Simulation summary

[PBEsol ΔSCF on r2SCAN+rVV10 geometries] monoclinic HfO2 (-111) surface after fluorination (18.3 × 10¹⁴ F atoms/cm²), surface F atom (bonded to 2 Hf; 3.0 Å below the adsorbate-free surface's top heavy atom) beside intact adsorbed ZrCp(NMe2)3, coverage 0.76 × 10¹⁴ cm⁻² (remark: its lab check passed, but had no case like this; the surface is metastable, as it has a lower form; partly dissociated, with a bond stretched by over 18%; a bond of the surface opens): core-level F 1s binding energy (from the vacuum level of the adsorbate-free surface, calibrated to one measured line) = 693.08 eV